DFT results

formula  symmetry  functional  remark  K/G  longitudinal wave velocity [km/s]  shear wave velocity [km/s]  mean sound velocity v_m [km/s]  Debye temperature (Θ_D) [K]  minimum lattice thermal conductivity κ_min [W/m·K]
nickel cobalt oxide (NiCo2O6)  C2/m  r²SCAN+U+rVV10  -  1.74  5.35  3.05  3.39  471  1.4
tantalum cobalt boride (TaCoB3)  Cmcm  r2SCAN  metallic, and in good metals electrons carry most of the heat  1.47  7.55  4.51  4.99  725  2.2
Pd2CuZn3Al3 intermetallic  P-62m  r2SCAN  metallic, and in good metals electrons carry most of the heat  2.62  5.26  2.64  2.97  365  1.0
Ni2IrSb6  P-31m  r2SCAN  metallic, and in good metals electrons carry most of the heat  1.53  4.76  2.81  3.11  333  0.75
calcium tin telluride (Ca4SnTe5)  I4/mmm  r²SCAN+rVV10  -  1.58  4.06  2.38  2.64  247  0.49
Ag5Cu2F12  C2/m  r2SCAN  metallic, and in good metals electrons carry most of the heat  4.58  3.90  1.60  1.82  226  0.69
PdSbTe4  P2/m  r²SCAN+rVV10  metallic, and in good metals electrons carry most of the heat  3.00  3.15  1.51  1.70  167  0.37
InGaSeS2  Cmc21  r²SCAN+rVV10  -  1.80  3.78  2.14  2.38  248  0.55
strontium rhodium copper antimonide (SrRhCuSb2)  P4/nmm  r2SCAN  metallic, and in good metals electrons carry most of the heat  3.09  3.99  1.90  2.13  225  0.55
magnesium cadmium zinc selenide (Mg2CdZnSe4)  I-42m  r²SCAN+rVV10  -  2.96  4.27  2.06  2.32  234  0.54
aluminum tantalate (AlTaO4)  Pnc2  r2SCAN  -  2.24  6.92  3.66  4.09  564  1.7
Ti3Ta2Nb7  Immm  r2SCAN  metallic, and in good metals electrons carry most of the heat  4.46  4.81  2.00  2.26  258  0.72
cubic sodium selenoantimonate  -  r²SCAN+rVV10  -  3.75  2.82  1.25  1.41  143  0.34
rubidium hydroxide (RbOH)  P21/m  r2SCAN  -  2.18  3.14  1.67  1.87  217  0.55
BaCa5Zn6 intermetallic  Cmmm  r2SCAN  metallic, and in good metals electrons carry most of the heat  1.71  3.88  2.22  2.47  248  0.53
tantalum gold carbide (Ta2AuC)  R-3m  r2SCAN  metallic, and in good metals electrons carry most of the heat  2.35  4.73  2.47  2.76  335  0.89